First-principles data

| Crystal | Space group | Case | Method | Remark | ε(0) |
|---|---|---|---|---|---|
| Na3KCs2F6 | C2, monoclinic | - | GGA-PBEsol | - | 8.7 |
| Be2Al2Si2P5N | P1 | -3.6% uniaxial strain along [100] | r²SCAN | doubtful | 11.4 |
| CaBO3 | P1, triclinic | - | GGA-PBEsol | - | 7.9 |
| lutetium oxyselenide (Lu2O2Se) | P-3m1, trigonal | - | GGA-PBEsol | - | 14.2 |
| ordered CsLiTe0.75S0.25 | I4mm, tetragonal | - | GGA-PBEsol | - | 9.8 |
| ordered Mg0.2Zn0.8Se0.2Te0.8 | R3m, rhombohedral | 1 GPa | r²SCAN | - | 9.7 |
| Cd4S3Se | Cm | - | r²SCAN | - | 9.2 |
| ordered MgSe0.6Te0.4 | Imm2, orthorhombic | - | GGA-PBEsol | - | 7.7 |
| CsGeF3 | R3c, rhombohedral | - | r²SCAN | - | 6.0 |
| GaZnPO | Pca2_1, orthorhombic | - | r²SCAN | - | 12.2 |
| Al5In2As4P3 | R3m, rhombohedral | (0001) plane strained biaxially by +1%, remaining dimensions unchanged | GGA-PBEsol | doubtful | 12.4 |
| ScLiCs2Cl6 | Fm-3m, cubic | 1 GPa | GGA-PBEsol | - | 9.7 |
| Cs3AgAuI | I4/mmm | - | r²SCAN | - | 8.5 |
| AlRb3H6 | Fm-3m, cubic | - | r²SCAN | - | 9.6 |
| WLu6O12 | R-3, rhombohedral | - | GGA-PBEsol | - | 24.3 |
| AlAg2BS4 | I-4, tetragonal | (001) plane strained biaxially by -1.5% | r²SCAN | - | 8.3 |